According to optPBE-vdW, substitutional aluminum on the indium site (Al$_\text{In}$) in HfPd$_{2}$In in P4/mmm (+1.6% biaxial strain in the (001) plane (indexed on the ordered cell), 1 in 8) (remark: doubtful: it includes the strain energy of another functional's geometry) has an energy of substitution of -0.16 eV.
At the PET-MAD-S 1.6 (machine-learned potential) level, the (010) surface of Rb2WF4Cl2 in C2/m (12.3 Å film) shows a surface energy of 0.37 J/m².
According to MACE-MPA-0 (machine-learned potential), W2Ru2CuNi3 in Fmmm has a polycrystalline transverse sound velocity of 2.865 km s⁻¹ and a Debye temperature from elastic constants of 407.2 K.
At the PBEsol level, the (110) surface of Ti3Co2 in P4/mmm (8.3 Å film) shows a work function Φ of 4.05 eV.
According to BEEF-vdW, In substituting for Ag in AgCu7 in Cmmm (1 in 4) has a mean density of states in a window of roughly ±0.4 eV centred on E$_{F}$ of 0.290 states/eV per atom.
According to HSE06, Mn2Rh2CoIrSi2 in P-4m2 (remark: doubtful: it includes the strain energy of another functional's geometry) has an energy of mixing ΔE$_{mix}$ (reference states: MnRhCoSi and MnRhIrSi, both in space group F$\bar{4}$3m) of -16.79 meV/atom.
According to r2SCAN, a neutral Co vacancy in CuCoNiO4 in Imma (28-atom cell) has a highest spin moment of any atom of 0.500 Bohr magnetons.
At the PBEsol level, substitutional lithium on the gold site (Li$_\text{Au}$) in La$_{6}$Ir$_{2}$CoAu in R3 (1-in-4 replacement) shows an energy of substitution of 1.64 eV.
According to HSE06, a neutral O vacancy in Ra2FeTaO6 in Fm-3m (40-atom cell) (remark: not the ground state) has a calculated E$_{gap}$ (HOMO-LUMO) of 0.000 eV, a total spin magnetic moment of the cell of 18 Bohr magnetons and a highest spin moment of any atom of 4.102 Bohr magnetons.
According to PET-OMat-S (machine-learned potential), Rb$_{2}$MgFeH$_{6}$ in P$\bar{3}$m1 has a cell volume per atom of 15.6 Å³ per atom.
At the MN12-L level, TaMoN in P4/nmm shows a mean density of states in a window of roughly ±0.4 eV centred on E$_{F}$ of 0.252 states/eV per atom.
According to Stillinger-Weber (force field), CdHg2ZnS4 in I-42m has a bulk modulus B of 67 GPa.